Calculations on monoclinic Br8InPuTl2 in P2/m with r2SCAN+rVV10 yield a site moments (Pu) of 4.80 μB.
Calculations on Sc2S3 in C2/m with DFT-r2SCAN yield a distance to the next valence band of 0.00 eV.
Calculations on tetragonal ordered YNi2Sn0.5Ge1.5 in P-4m2 with DFT-r2SCAN yield a volume of 16.5 Å³ per atom.
Calculations on Gd6NiCl10 in P-1 with r2SCAN+rVV10 yield a volume of 27.4 Å³ per atom.